ordered LaRuGe<sub>0.5</sub>Si<sub>0.5</sub> in P4mm, P = 4 GPa
functional: r²SCAN
wavenumber of the lowest-lying optical phonon at the Brillouin zone centre (negative if imaginary): 100.1 cm-1

ordered In<sub>0.5</sub>Ga<sub>0.25</sub>Al<sub>0.25</sub>P in P3m1, P = 4 GPa
functional: PET-MAD-S 1.6 (machine-learned potential)
remark: without LO-TO splitting
top zone-centre optical mode: 464 cm-1

K3Zn2F7 in I4/mmm, +2.4% biaxial strain in the (100) plane, other dimensions held
functional: r²SCAN
ε<sub>s</sub>: 8.6

Cs<sub>2</sub>Cd<sub>2</sub>SSe<sub>2</sub> in C2/m
functional: PET-OMAD-S (machine-learned potential)
remark: without LO-TO splitting
top zone-centre optical mode: 335 cm-1

RbKAgAs in P2<sub>1</sub>/m
functional: r2SCAN+D3(BJ)-ATM
formation enthalpy: -0.49 eV per atom

LaRu<sub>2</sub>Cu<sub>2</sub>C in P4/mmm
functional: PET-OMAD-S (machine-learned potential)
stiffness matrix element C44: 31.71 GPa
ν (Hill average): 0.343
polycrystalline longitudinal sound velocity: 5.205 km/s
transverse elastic wave velocity in the polycrystal: 2.542 km/s
Debye temperature Θ<sub>D</sub> from the average sound velocity: 345.5 K

Li<sub>2</sub>HgBr<sub>4</sub> in I-42m
functional: r²SCAN
ε<sub>s</sub>: 6.5

Au4S4I3Br in P1
functional: optB86b-vdW
remark: doubtful: it includes the strain energy of another functional's geometry
AuSBr–AuSI mixing energy (P-1 endmembers as reference): 0.129 meV atom⁻¹